Q: What does LDA give for La on the Ba site (LaBa) in Pd2BaP2 in P4/mmm (25% La)?
A: The density of states within about 0.4 eV of the Fermi energy is 0.362 states/eV per atom.

Q: What does BLYP give for Sn2Co in I4/mcm?
A: The density of states within about 0.4 eV of the Fermi energy is 0.526 states/eV per atom.

Q: What does PBEsol give for L12 Au3Pd (remark: doubtful)?
A: The density of states within about 0.4 eV of the Fermi energy is 0.336 states/eV per atom.

Task: estimate the PBEsol result for a neutral Sc-on-Ge antisite (ScGe) (next to 4 Ga, 2 Ge, 4 Sc and 2 Zr) in Ga2ZrScGe2 in Amm2 (36-atom cell).
Answer: density of states within about 0.4 eV of the Fermi energy 0.470 states/eV per atom

Q: What does r²SCAN give for Sb on the Te site (SbTe) in PtSeTe in P3m1 (16.7% Sb)?
A: The density of states within about 0.4 eV of the Fermi energy is 0.241 states/eV per atom.

Task: estimate the PBE result for Pb4SiGe7 in P3m1.
Answer: density of states within about 0.4 eV of the Fermi energy 0.229 states/eV per atom and formation energy referenced to the P-6m2 phases of PbGe2 and PbSi2 2.336 meV/atom

Task: estimate the PBE+D3(BJ) result for Sb on the Nb site (SbNb) in WNbS2Se2 in P-6m2 (1 in 4).
Answer: density of states within about 0.4 eV of the Fermi energy 0.239 states/eV per atom

Task: estimate the r2SCAN+rVV10 result for O on the N site (ON) (next to 3 Hf and 3 Zr) in Zr2Hf2CN3 in R-3m (16.7% O).
Answer: density of states within about 0.4 eV of the Fermi energy 0.286 states/eV per atom

Task: estimate the PBEsol result for a neutral Ni-on-Fe antisite (NiFe) (next to 6 Fe and 6 Ni) in FeNi in Fmmm (32-atom cell).
Answer: density of states within about 0.4 eV of the Fermi energy 0.991 states/eV per atom, spin polarization ratio near the Fermi energy -35.72 %, total magnetic moment per cell 48.51 Bohr magnetons and largest local magnetic moment (spin contribution) 2.618 Bohr magnetons

Q: What does r²SCAN give for Sb on the Ge site (SbGe) (site 2 of 4) in WTi9Ge6 in Amm2 (1 in 12)?
A: The density of states within about 0.4 eV of the Fermi energy is 0.748 states/eV per atom.

Task: estimate the r²SCAN result for P substituting for Si (site 5 of 5) in CSi5 in P-6m2 (1 in 30).
Answer: density of states within about 0.4 eV of the Fermi energy 0.152 states/eV per atom

Q: What does rSCAN give for Ta substituting for W (site 1 of 2) in W3MoSi8 in Cmmm (1 in 9)?
A: The density of states within about 0.4 eV of the Fermi energy is 0.170 states/eV per atom.

Task: estimate the r²SCAN result for Al3S4 in I41/amd.
Answer: density of states within about 0.4 eV of the Fermi energy 0.224 states/eV per atom

Task: estimate the PBEsol result for In substituting for Si in Co2HfSi2 in I4/mmm (25% In).
Answer: density of states within about 0.4 eV of the Fermi energy 0.638 states/eV per atom

Q: What does PBE+D3(BJ) give for Bi on the Se site (BiSe) (site 3 of 5) in Pt3TeSe5 in P3m1 (1 in 20)?
A: The density of states within about 0.4 eV of the Fermi energy is 0.325 states/eV per atom.

Q: What does PBE+D3(BJ) give for Sb on the Pt site (SbPt) (next to 2 S and 4 Se) in PtSSe in C2/m (25% Sb) (remark: doubtful)?
A: The density of states within about 0.4 eV of the Fermi energy is 0.303 states/eV per atom.